Calculated properties

[r²SCAN] orthorhombic AgHfScSe4(001) surface (No. 74): surface energy = 0.6 J/m²
[r2SCAN+rVV10] rhombohedral CrLiTe2 (No. 166): volume = 23 Å³ per atom
[r2SCANh] monoclinic CdCu2SeSnTe3 (No. 8): volume = 29 Å³ per atom
[r²SCAN] tetragonal Co4Si2Sr (No. 129) (remark: the magnetic order is undecided): net magnetic moment = 0.0 μB per atom